Calculated properties

| Compound | Space group | Functional | Density of states at the Fermi level [per eV per atom] |
|---|---|---|---|
| Ca3Zn4Ga2 | C2/m | r2SCAN | 0.40 |
| BaMg2Ag4Zn | R-3m, rhombohedral | r2SCAN | 0.42 |
| CaLa2YS4 | P2/m, monoclinic | r2SCAN | 0.43 |
| Ta6RuRh5 | Immm, orthorhombic | r2SCAN | 0.76 |
| Sc6Si2SbSe3 | C2/m | r2SCAN | 0.22 |
| PdCu3Ga8 | Pm-3m, cubic | r2SCAN | 0.29 |
| CuAu2 | I4/mmm | r2SCAN | 0.28 |
| ScZr2Ge2 | P4/mbm | r2SCAN | 0.54 |